First-principles data

Within r²SCAN+rVV10, P63/mmc Nb2AlC(10-10) on R-3m BaGeF6(11-20) (remark: this method failed a lab check: work of separation) is found to have a work of interfacial separation of 0.327 J/m².

Within r²SCAN+rVV10, P63/mmc BN(0001) on R-3m Sb2Te3(0001) is found to have a work of interfacial separation of 0.287 J/m², a shortest film–substrate distance of 3.67 Å and an interface dipole potential step ΔV of -0.279 eV.

Within r²SCAN+rVV10, C2/m Ni3Sn4(100) on Fm-3m HfN(100) is found to have a work of interfacial separation of 2.90 J/m², a shortest film–substrate distance of 1.90 Å and a Φ(Ni₃Sn₄) − Φ(HfN) of 2.10 eV.

CuAlS₂(101) on top of ZnO(112̄0) was studied in r²SCAN+rVV10, where its work of interfacial separation equals 1.26 J/m², its shortest film–substrate distance equals 1.76 Å and its interface dipole potential step ΔV equals 0.380 eV.

R-3m PtCoO2(0001) on I4/mmm Ca4Bi2O(001) was studied in r²SCAN+rVV10 (remark: this method failed a lab check: work of separation), where its work of interfacial separation equals 2.76 J/m².

Within r²SCAN+rVV10, a Pd(001) coating on BeO(101̄0) (wurtzite structure) (remark: this method failed a lab check: a work of adhesion's change between two substrates) is found to have a work of separation (WoS) of 0.950 J/m², a work of adhesion Wad (at most 2γ_metal) of 0.955 J/m² and a contact angle of 123 deg.

Within r²SCAN+rVV10, Si₃Ge(112) [diamond structure (110)] on top of Zn₂PN₃(100) is found to have a work of interfacial separation of 1.86 J/m², a shortest film–substrate distance of 1.79 Å and an interface dipole potential step ΔV of 1.41 eV.

SrF₂(110) on top of InP(100), fit 4 was studied in r²SCAN+rVV10, where its work of interfacial separation equals 0.649 J/m², its shortest film–substrate distance equals 2.29 Å and its interface dipole potential step ΔV equals -1.70 eV.

SrF₂(111) on top of CaZn₂As₂(0001) was studied in r²SCAN+rVV10, where its work of interfacial separation equals 0.881 J/m², its shortest film–substrate distance equals 2.13 Å and its interface dipole potential step ΔV equals -1.49 eV.

Within r²SCAN+rVV10, Ta₂C(101̄0) on top of CdO(100) (remark: this method failed a lab check: work of separation) is found to have a work of interfacial separation of 3.88 J/m².

Within r²SCAN+rVV10, ZrSiS(001) on top of AlN(101̄0) (remark: this method failed a lab check: work of separation) is found to have a work of interfacial separation of 0.609 J/m².

MgO(100) on top of GaAs(110) was studied in r²SCAN+rVV10, where its work of interfacial separation equals 0.301 J/m², its shortest film–substrate distance equals 3.05 Å and its interface dipole potential step ΔV equals -0.102 eV.

Fm-3m KCl(100) on Pmn21 Cu3AsS4(110) was studied in r²SCAN+rVV10, where its work of interfacial separation equals 0.201 J/m², its shortest film–substrate distance equals 3.19 Å and its interface dipole potential step ΔV equals -0.319 eV.

Within r²SCAN+rVV10, Im-3m Cs(110) on I4/mcm Mo5Si3(101) is found to have a work of interfacial separation of 1.06 J/m², a shortest film–substrate distance of 3.49 Å and a Φ(Cs) − Φ(Mo₅Si₃) of -2.40 eV.

Within r²SCAN+rVV10, Fm-3m KCl(100) on P63/mmc MoTe2(0001) is found to have a work of interfacial separation of 0.232 J/m², a shortest film–substrate distance of 3.80 Å and an interface dipole potential step ΔV of -0.236 eV.

WSe₂(0001) on top of RbI(100) was studied in r²SCAN+rVV10, where its work of interfacial separation equals 0.226 J/m², its shortest film–substrate distance equals 3.68 Å and its interface dipole potential step ΔV equals 0.115 eV.

Within r²SCAN+rVV10, Ba₄Ta₂O₉(101̄0) on top of TaBO₄(100), fit 2 is found to have a work of interfacial separation of 0.647 J/m², a shortest film–substrate distance of 1.93 Å and an interface dipole potential step ΔV of -3.18 eV.

Within r²SCAN+rVV10, BaSnF₆(011̄2) on top of AlF₃(011̄2) is found to have a work of interfacial separation of 0.832 J/m², a shortest film–substrate distance of 1.85 Å and an interface dipole potential step ΔV of -1.66 eV.

C2/c GdNbO4(110) on F-43m CdTe(110) was studied in r²SCAN+rVV10, where its work of interfacial separation equals 0.448 J/m², its shortest film–substrate distance equals 2.31 Å and its interface dipole potential step ΔV equals -1.20 eV.

Within r²SCAN+rVV10, BiOI(001) on top of PdS₂(001) is found to have a work of interfacial separation of 0.344 J/m², a shortest film–substrate distance of 3.67 Å and an interface dipole potential step ΔV of -0.170 eV.

Within r²SCAN+rVV10, K₃Sb(0001) on top of KMnF₃(111) is found to have a work of interfacial separation of 1.31 J/m², a shortest film–substrate distance of 2.43 Å and an interface dipole potential step ΔV of -2.06 eV.

α-W(100) on top of Pr(0001) was studied in r²SCAN+rVV10, where its work of interfacial separation equals 3.48 J/m², its shortest film–substrate distance equals 2.90 Å and its Φ(W) − Φ(Pr) equals 1.05 eV.

B₆P(101̄1) on top of cubic C(110) was studied in r²SCAN+rVV10, where its work of interfacial separation equals 4.01 J/m² and its shortest film–substrate distance equals 1.64 Å.

Within r²SCAN+rVV10, LiCl(100) on top of CdP₂(010), fit 2 is found to have a work of interfacial separation of 0.261 J/m², a shortest film–substrate distance of 2.76 Å and an interface dipole potential step ΔV of -0.710 eV.

Within r²SCAN+rVV10, Sb₂S₃(100) on top of cubic LaAlO₃(110) is found to have a work of interfacial separation of 0.664 J/m², a shortest film–substrate distance of 2.30 Å and an interface dipole potential step ΔV of 0.149 eV.

Si(111) on top of SiO₂(101) (I4̄2d) was studied in r²SCAN+rVV10, where its work of interfacial separation equals 1.37 J/m², its shortest film–substrate distance equals 1.64 Å and its interface dipole potential step ΔV equals -0.510 eV.

Within r²SCAN+rVV10, Au(111) on top of Sr₂B₂O₅(001) (remark: this method failed a lab check: work of separation) is found to have a work of interfacial separation of 0.663 J/m².

YSi(001) on top of Cu₂ZnGeS₄(001) was studied in r²SCAN+rVV10 (remark: this method failed a lab check: work of separation), where its work of interfacial separation equals 1.63 J/m².

Within r²SCAN+rVV10, Fm-3m Au(111) on Cm ScAl3N4(010) [wurtzite (11-20)] (remark: this method failed a lab check: work of separation) is found to have a work of interfacial separation of 1.36 J/m².

Fm-3m BaF2(110) on Pnma GaO2H(100) was studied in r²SCAN+rVV10, where its work of interfacial separation equals 0.440 J/m², its shortest film–substrate distance equals 2.70 Å and its interface dipole potential step ΔV equals -0.689 eV.

hexagonal Co(101̄1) on top of Ta(100) was studied in r²SCAN+rVV10, where its work of interfacial separation equals 4.32 J/m², its shortest film–substrate distance equals 2.40 Å and its Φ(Co) − Φ(Ta) equals 1.07 eV.

Within r²SCAN+rVV10, a Pt₃Sn(111) coating on ZrSiO₄(100) (zircon structure) (remark: this method failed a lab check: a work of adhesion's change between two substrates) is found to have a work of separation (WoS) of 0.790 J/m², a work of adhesion Wad (at most 2γ_metal) of 0.788 J/m² and a contact angle of 123 deg.